DFT results

| Compound | System | Functional | Remark | Reverse reaction barrier with respect to separately adsorbed products [eV] |
|---|---|---|---|---|
| reaction Mo(PhEt)* → Mo* + PhEt* on Mo(110) precovered with 8.0 O per nm² | 1.12 nm² cell, PhEt: ethylbenzene | optB88-vdW//rev-vdW-DF2 | the same calculation in rev-vdW-DF2 missed its lab check on clean surfaces' barriers; the layer rearranges into a higher form than its reference, and a lower one may exist; only an estimate, as no saddle converged | 1.43 |